Calculated properties

According to r2SCAN+D3(BJ), hexagonal WTi$_2$S$_4$Se$_2$ (No. 187) has a volume of 20 Å³/atom.